First-principles data

Task: estimate the hybrid DFT (HSE06) result for diffusion of the O vacancy along the Σ5 (210)[001] symmetric tilt grain boundary in rock-salt MgO (net charge 0 e) (remark: not checked against measurements; not relaxed in its magnetic state).
Answer: segregation energy of the defect from the MgO lattice interior (negative = trapped at the boundary) -0.56 eV